DFT results

Q: What does BEEF-vdW against the same structure give for NaLaO2 in Fd-3m, cubic (compare: structure)?
A: The BEEF-vdW energy relative to the lower-energy structure reported in its trial is 55 meV per atom.

Q: What does BEEF-vdW against the same structure give for SrRh2P2 in I4/mmm (compare: structure)?
A: The BEEF-vdW energy relative to the lower-energy structure reported in its trial is 41 meV per atom.

Q: What does BEEF-vdW against the same structure give for YAlSi in P-6m2, hexagonal (compare: structure)?
A: The BEEF-vdW energy relative to the lower-energy structure reported in its trial is 28 meV per atom.

Q: What does BEEF-vdW against the same structure give for NaGaO2 in R-3m, rhombohedral (compare: structure)?
A: The BEEF-vdW energy relative to the lower-energy structure reported in its trial is 70 meV per atom.

Task: estimate the BEEF-vdW against the same structure result for beta-PdH (compare: structure).
Answer: BEEF-vdW energy relative to the lower-energy structure reported in its trial 40 meV per atom